First-principles data

crystal  case  theory  remark  result
dissociation of adsorbed RhO into adsorbed Rh and O on Rh(211)  -  RPBE//rev-vdW-DF2  this method puts whole depositions too far uphill  reaction energy (each species adsorbed separately) 0.08 eV
amorphous SiO2 with one OH group per six Si atoms (Si36O75H6 model)  reaction Si-OH + H2O → Si-OH + H2O of one molecule with one Si-OH bond, local environment of one typical 1.62 Å bond: 4 O around the attacked Si, 1 H and 1 Si on the leaving O, whose remaining bond makes 118° with that bond  rev-vdW-DF2 on r2SCAN+rVV10 geometries  the same calculation in r2SCAN+rVV10 missed its lab check on reaction energies; the glass is a bond-switching model; an exchange, so it measures only a rearrangement of the glass  reaction energy (from the free gas and the empty glass, with the by-product removed to the gas, negative if favourable) 0.01 eV
dissociation of adsorbed SiF4 into adsorbed SiF3 and F on Ir(111)  -  rev-vdW-DF2  not checked against measurements  reaction energy (each species adsorbed separately) 0.48 eV
cyclo[C(CH(CH3)2)CH2CH2C(CH3)CHCH]* → cyclo[C(CH(CH3)2)CHCH2C(CH3)CHCH]* + H* on Ru(0001)  -  r2SCAN+rVV10//rev-vdW-DF2  not checked against measurements  reaction energy (each species adsorbed separately) -0.93 eV
Ta(CH3O)2N* + H* → Ta(CH3O)N* + CH3OH* on the N-terminated ε-TaN(10-11) surface  -  RPBE//rev-vdW-DF2  this method puts whole depositions too far uphill  reaction energy (each species adsorbed separately) 1.68 eV
the reaction CH2NH* → CH2* + NH* on Al-terminated γ-TiAl(110)  -  rev-vdW-DF2  not checked against measurements  reaction energy (each species adsorbed separately) -1.36 eV
cyclo[C(CCH3)CCHCHCH]_ads → cyclo[C(CCH2)CCHCHCH]_ads + H_ads at the Ni/Si-terminated NiSi(111) surface  -  r2SCAN+rVV10//rev-vdW-DF2  not checked against measurements  reaction energy (each species adsorbed separately) -0.43 eV
unpassivated, adsorbate-free Si(001) surface, 2×1  reaction GaCl3(g) → GaCl2* + Cl* (dissociative adsorption; the two halves go to the two atoms of one dimer) at whichever two nearby dimer atoms give the lowest path (bare Si and bare Si), cell cross-section 2.36 nm² parallel to the surface  rev-vdW-DF2//r2SCAN+rVV10  not checked against measurements  reaction energy (from the separated reactants to the product) -2.81 eV
Cl-terminated Si0.5Ge0.5(100)-(2×1) surface with one Cl per dimer atom  etch step (*Ge)GeCl3 → *GeCl + GeCl2(g) (GeCl2 leaving; once the site has reacted with 2 Cl2), initial bond lengths of one Ge at the site: Ge–Cl 2.17, 2.17 and 2.18 Å, Ge–Ge 2.57 Å, 1.22 nm² surface cell  RPBE//r2SCAN+rVV10  not checked against measurements; includes the strain of a crowded layer; one random arrangement of the alloy  reaction energy (to the adsorbed products, before desorption) -1.12 eV
the reaction cyclo[CH(O)CHCHCHCH]* → CHCHCHCHCHO* on Cu(111)  -  r2SCAN+rVV10//rev-vdW-DF2  not checked against measurements  reaction energy (each species adsorbed separately) 0.06 eV
non-crystalline TiO2  reaction Ti-O + HF → Ti-F + H-O of one molecule with one Ti-O bond, for one 1.78 Å Ti–O bond chosen for its low-energy transition state, attacked Ti coordinated by 5 O, leaving O by 2 Ti, Ti–O–Ti angle 131°  PBE0-D3(BJ) on r2SCAN+rVV10 geometries  the same calculation in r2SCAN+rVV10 missed its lab check on reaction energies; a learned potential made the glass; other bonds change too; the search is unsure in glasses with a metal; the attacked bond doesn't fully break; the energy may include a settling of the glass  reaction energy (from the free gas and the empty glass, negative if favourable) -0.65 eV
the reaction CH3C(O)O* → CH2C(O)O* + H* on Ni(111)  -  rev-vdW-DF2  not checked against measurements  reaction energy (each species adsorbed separately) 0.57 eV
reaction Al(C2H5)(dmap)* → Al(dmap)* + C2H5* on Al-terminated θ-CuAl2(001)  dmap: 1-dimethylamino-2-propoxide  rev-vdW-DF2  this method puts whole depositions too far uphill  reaction energy (each species adsorbed separately) 0.23 eV
the reaction WO(OH)* + H* → WO* + H2O* on Si-terminated tetragonal WSi2(112)  -  rev-vdW-DF2  this method puts whole depositions too far uphill  reaction energy (each species adsorbed separately) 1.26 eV
CH3CH* + O* → CH2CH* + OH* on W(110)  -  r2SCAN+rVV10//rev-vdW-DF2  not checked against measurements  reaction energy (each species adsorbed separately) 0.45 eV
scission of surface-bound Si(CH3)(OH) into surface-bound CH3 and SiOH on Mo(110)  -  rev-vdW-DF2  not checked against measurements  reaction energy (each species adsorbed separately) -0.46 eV